DFT results

formula  symmetry  method  result
Y3GaO6  R3, no. 146  MACE-MPA-0+D3(BJ) (machine-learned potential)  bulk modulus 147 GPa
ordered Hg0.5Zn0.5Se  P3m1, no. 156  SevenNet-0 (machine-learned potential)  shear modulus (Hill average) 14.20 GPa; Young's modulus (Hill average) 38.67 GPa; elastic constant C11 65.32 GPa; elastic constant C12 40.18 GPa; elastic constant C13 32.24 GPa; elastic constant C33 81.14 GPa